DFT results

## Ti(CH3CH(CH3)O)3(NH) adsorbed on N/Ti-terminated TiN(100)
rev-vdW-DF2 results
longest intra-adsorbate C-O bond length: 1.43 angstrom
adsorbate Ti–N bond length: 1.89 angstrom